First-principles data

- BaSrZr2O6 (space group No. 121): r2SCAN+D3(BJ)-ATM (remark: doubtful: the cell and its end members may not have kept one structure) ΔE_mix vs. I4/mcm BaZrO3 and I4/mcm SrZrO3 8.510 meV atom⁻¹